| Compound | Symmetry | Case | Method | Remark | Result |
|---|---|---|---|---|---|
| theta-Al2O3 | C2/m, monoclinic | vacancy-nitrogen pair (VAl–NO), charge -2, spin 1, on the Al site with 4 O at a mean 1.77 Å and the O site with 3 Al at a mean 1.83 Å, about Cs symmetry, nucleus: O with 4 Al at 1.81 to 2.09 Å, 2.44 Å from the atom with the most spin | HSE06 | - | ¹⁷O Fermi contact term -23.6 MHz; electron–nuclear dipolar coupling constant T for ¹⁷O (A∥ = A_iso + 2T) -6.22 MHz; ¹⁷O CQ -1.42 MHz; quadrupolar asymmetry parameter ηQ 0.03; Voronoi atomic spin population ρ 0.072 electrons; l = 0 projected spin population in the atom's PAW sphere 0.006 electrons |
| m-ZrO2 | - | chlorine-aluminum pair (ClO–AlZr), charge +1, spin 1/2, on the O site with 3 Zr at a mean 2.09 Å, about C1 symmetry, nucleus: O with 4 Zr at 2.14 to 2.41 Å, 2.51 Å from the atom with the most spin | DD-PBE0 on HSE06 geometries | this charge is never the stable one | ¹⁷O Fermi contact term -6.47 MHz; electron–nuclear dipolar coupling constant T for ¹⁷O (A∥ = A_iso + 2T) -5.15 MHz; ¹⁷O CQ -1.00 MHz; Voronoi atomic spin population ρ 0.027 electrons |
| cubic Y2O3 | Ia-3, cubic | yttrium-site titanium (TiY), charge +2, spin 1/2, on the Y site with 6 O at a mean 2.28 Å, about C1 symmetry, nucleus: O with 1 Ti at 1.96 Å and 3 Y at 2.39 to 2.53 Å, 2.94 Å from the atom with the most spin | r2SCAN on HSE06 geometries | in a test radical the isotropic part was over 25% off the all-electron value | ¹⁷O Fermi contact term -6.62 MHz; electron–nuclear dipolar coupling constant T for ¹⁷O (A∥ = A_iso + 2T) -7.97 MHz |
| ordered Hf0.5Zr0.5O2 | Pc, monoclinic | scandium-lanthanum pair (ScHf–LaZr), polar orthorhombic phase, Hf and Zr in alternate (001) planes, charge -1, spin 1/2, about C1 symmetry, nucleus: O with 1 O at 2.09 Å, 1 Hf at 2.16 Å, 2 Zr at 2.18 to 2.23 Å and 1 Sc at 2.40 Å, 2.09 Å from the atom with the most spin | HSE06 | this charge is never the stable one | ¹⁷O Fermi contact term -76.1 MHz; electron–nuclear dipolar coupling constant T for ¹⁷O (A∥ = A_iso + 2T) -63.5 MHz; ¹⁷O CQ -6.03 MHz; quadrupolar asymmetry parameter ηQ 0.31; Voronoi atomic spin population ρ 0.388 electrons; l = 0 projected spin population in the atom's PAW sphere 0.012 electrons |
| baddeleyite-type HfO2 | - | lutetium-carbon pair (LuHf–CO), charge 0, spin 1/2, on the O site with 3 Hf at a mean 2.08 Å, about C1 symmetry, nucleus: O with 3 Hf at 2.05 to 2.09 Å, 2.76 Å from the atom with the most spin | PBEsol on HSE06 geometries | - | ¹⁷O Fermi contact term -10.6 MHz; electron–nuclear dipolar coupling constant T for ¹⁷O (A∥ = A_iso + 2T) -5.00 MHz; ¹⁷O CQ -0.69 MHz; Voronoi atomic spin population ρ 0.034 electrons |
| monoclinic Ga2O3 | - | titanium-carbon pair (TiGa–CO), charge 0, spin 1/2, on the Ga site with 6 O at a mean 2.00 Å and the O site with 3 Ga at a mean 1.87 Å, about Cs symmetry, nucleus: O with 2 Ga at 1.85 to 2.00 Å and 1 Ti at 1.92 Å, 2.89 Å from the atom with the most spin, mean of 2 alike | r2SCAN on HSE06 geometries | this charge is never the stable one; in a test radical the isotropic part was over 25% off the all-electron value | ¹⁷O Fermi contact term -2.51 MHz; electron–nuclear dipolar coupling constant T for ¹⁷O (A∥ = A_iso + 2T) -3.70 MHz |